Calculated properties

Compound  Space group  System  Method  Electron affinity (EA) [eV]
SrHfP2  R3m  (11-20) surface, 5.7 Å film  HSE06  3.17
scheelite-type LiLuF₄ (101)  -  9.2 Å thick film  WC  1.40
ordered Sn₀.₅Ge₀.₂₅Si₀.₂₅ (010)  Ama2, No. 40  H-capped slab of thickness 12.1 Å  r²SCAN  4.10
Cd₂HgTe₃ (100)  Pmn2₁, No. 31  9.2 Å thick film  HSE06  3.82